Computed values

compound & symmetry & case & method & remark & average electron effective mass [m0] \\
\hline
monoclinic Lu$_{3}$ScC$_{2}$F$_{4}$ & Cm, #8 & - & r²SCAN & doubtful & 0.56 \\
Ge3Cl8 & P21/c & - & r²SCAN & - & 1.34 \\
orthorhombic BaHfS$_{3}$ & Cmcm, #63 & - & HSE06 & doubtful & 0.48 \\
Cs4Pb2Cl4I3Br & Amm2 & - & optB88-vdW & - & 0.32 \\
monoclinic Ga$_{6}$Se$_{5}$S & Cm, #8 & - & HISS & doubtful & 0.38 \\
HfSn2S4Se2 & C2/m & sheet, 1 layer & r²SCAN+rVV10 & - & 0.62 \\
monoclinic Mg$_{3}$LuSc$_{2}$N$_{3}$O$_{3}$ & C2/m, #12 & - & PBEsol & - & 0.19 \\
monoclinic Ca$_{4}$Ag$_{4}$Te$_{4}$ICl$_{3}$ & Cm, #8 & - & r²SCAN+D3(BJ) & - & 0.32 \\
orthorhombic Sc$_{2}$AlP$_{3}$ & C222, #21 & - & HSE06 & - & 1.36 \\
Cd2Si2As3P & C2 & - & HSE06 & - & 0.15 \\
SrGaAlSe4 & P4/nbm & - & PBEsol & - & 0.30 \\
monoclinic ScBi$_{2}$AlO$_{6}$ & P2$_{1}$/c, #14 & - & PBEsol & - & 0.57 \\
orthorhombic Ag$_{2}$HgSI$_{2}$ & Cmc2$_{1}$, #36 & - & r²SCAN & - & 0.27 \\
triclinic Ag$_{2}$AlGaCl$_{2}$Br$_{6}$ & P1, #1 & - & SOGGA11 & - & 0.74 \\
tetragonal Ta$_{2}$RuNiSn$_{2}$ & I$\bar{4}$2d, #122 & - & r²SCAN & - & 0.65 \\
monoclinic Ba$_{8}$Pd$_{4}$TeS$_{3}$ & C2/m, #12 & - & PBEsol & doubtful: the gap is so narrow that the bands may be inverted & 0.44 \\